First-principles data

HSE06 + spin-orbit coupling gives the AlAs0.1875P0.8125/AlAs0.5P0.5 interface on a (001) AlAs0.1875P0.8125 substrate a ΔEc (AlAs0.5P0.5 relative to AlAs0.1875P0.8125) of 0.0444 eV, a ΔEv (AlAs0.1875P0.8125 relative to AlAs0.5P0.5) of -0.226 eV, a calculated bandgap of AlAs0.1875P0.8125 of 2.15 eV and a calculated bandgap of AlAs0.5P0.5 of 1.96 eV.

r2SCAN+rVV10 with HSE06 band edges predicts that the layered antiperovskite Na4OI2(001)/orthorhombic GeS(100) heterointerface has a ΔEv (Na4OI2 relative to GeS) of -0.439 eV and a ΔEc (Na4OI2 relative to GeS) of 1.60 eV.